Simulation summary

Crystal  Space group  Method  Result  measured
silver telluride AgTe₄  R3̄m, #166  rev-vdW-DF2  density 7.13 g/cm³; energy above competing phases 13 meV/atom; states at Fermi level 0.53 per eV per atom  -
iron gallium rhodium oxide FeGaRh₂O₆  R3, #146  r2SCAN+U  density 6.90 g/cm³  -
lanthanum ruthenium chloride La₄Ru₂Cl  R3̄m, #166  r2SCAN+rVV10  density 6.44 g/cm³; energy above competing phases 41 meV/atom; cohesive energy 5.27 eV/atom; states at Fermi level 0.37 per eV per atom  -
YTiN2  R-3m  DFT-r2SCAN  density 5.83 g/cm³; energy above competing phases 120 meV/atom; cohesive energy 6.43 eV/atom; states at Fermi level 0.33 per eV per atom  -
α-GeSe  Pnma  r2SCAN+D4  density 5.25 g/cm³; energy above competing phases 18 meV/atom  density = 5.6 g/cm³
yttrium hafnium nitride YHfN₂  Fd3̄m, #227  DFT-r2SCAN  density 9.54 g/cm³; energy above competing phases -15 meV/atom; states at Fermi level 0.20 per eV per atom  -
GeSbSe  C2/m, #12  r2SCAN+rVV10  density 5.33 g/cm³; energy above competing phases 65 meV/atom; cohesive energy 3.27 eV/atom  -
tantalum cobalt silicide Ta₄CoSi  Cmmm, #65  DFT-r2SCAN  density 14.30 g/cm³; cohesive energy 7.26 eV/atom; states at Fermi level 0.67 per eV per atom  -
La₂Y intermetallic  P6₃/mcm, #193  DFT-PBEsol  density 6.10 g/cm³; energy above competing phases 36 meV/atom; states at Fermi level 1.42 per eV per atom  -
Na2BaO  P4/nmm  DFT-r2SCAN  density 2.85 g/cm³; energy above competing phases 34 meV/atom; cohesive energy 3.10 eV/atom; states at Fermi level 0.26 per eV per atom  -
AgNaSiS₃  Cc, #9  revTPSS  density 3.09 g/cm³  -
sodium hafnium oxide Na₁₂HfO₆  R3̄, #148  DFT-r2SCAN  density 2.56 g/cm³; energy above competing phases 92 meV/atom; cohesive energy 3.36 eV/atom; states at Fermi level 0.15 per eV per atom  -